Co in Cmcm
functional: LDA
net magnetic moment: 1.32 μB/atom
experiment: Co (P63/mmc): saturation moment per atom = 1.716 μB (extrapolated to 0 K)

SiO2 in I41/amd
functional: B3LYP
calculated band gap: 8.15 eV
experiment: SiO2 (phase not stated): band gap = 9.1 eV (298 K)

InGa2N2Bi in P3m1
functional: PET-OMAD-S (machine-learned potential)
remark: without LO-TO splitting
highest zone-center phonon frequency: 675 cm-1

ZnSiO3 in Ibam, initialized in the C2/c phase
functional: PBEsol
remark: doubtful: it includes the strain energy of another functional's geometry
energy relative to the Ibam structure: -0.040 meV/atom